First-principles data

orthorhombic Sc₂Os₅B₄ (space group Pbam, No. 55), after r2SCAN structural relaxation, unit cell with c < a < b | PBEsol + Boltzmann transport with a constant mean free path (remark: not checked against measurements) | three-axis average of the transverse orbital MR at a field-mean free path product of 100 T nm 0.79 % | three-axis average of the transverse orbital MR at a field-mean free path product of 1000 T nm 41 % | relative resistivity change from orbital motion in a longitudinal magnetic field, averaged over three axes at Bℓ = 100 T nm 0.22 % | relative resistivity change from orbital motion in a longitudinal magnetic field, averaged over three axes at Bℓ = 1000 T nm 7.9 %
L12 ZrPt₃ (space group Pm3̄m, No. 221), r2SCAN-relaxed structure | LAK + Boltzmann transport with a constant mean free path (remark: not checked against measurements) | three-axis average of the transverse orbital MR at a field-mean free path product of 100 T nm 1.2 % | three-axis average of the transverse orbital MR at a field-mean free path product of 1000 T nm 68 % | relative resistivity change from orbital motion in a longitudinal magnetic field, averaged over three axes at Bℓ = 100 T nm 0.058 % | relative resistivity change from orbital motion in a longitudinal magnetic field, averaged over three axes at Bℓ = 1000 T nm 0.56 %
hexagonal Lu₃Ni₇B₂ (space group P6₃/mmc, No. 194), r2SCAN-relaxed structure | r²SCAN+SOC + Boltzmann transport with a constant mean free path (remark: not checked against measurements) | three-axis average of the transverse orbital MR at a field-mean free path product of 100 T nm 2.4 % | three-axis average of the transverse orbital MR at a field-mean free path product of 1000 T nm 56 % | relative resistivity change from orbital motion in a longitudinal magnetic field, averaged over three axes at Bℓ = 100 T nm 0.90 % | relative resistivity change from orbital motion in a longitudinal magnetic field, averaged over three axes at Bℓ = 1000 T nm 17 %
LuNi₂ Laves phase, r2SCAN-relaxed structure | r²SCAN + Boltzmann transport with a constant mean free path (remark: not checked against measurements) | three-axis average of the transverse orbital MR at a field-mean free path product of 100 T nm 1.8 % | three-axis average of the transverse orbital MR at a field-mean free path product of 1000 T nm 60 % | relative resistivity change from orbital motion in a longitudinal magnetic field, averaged over three axes at Bℓ = 100 T nm 1.0 % | relative resistivity change from orbital motion in a longitudinal magnetic field, averaged over three axes at Bℓ = 1000 T nm 22 %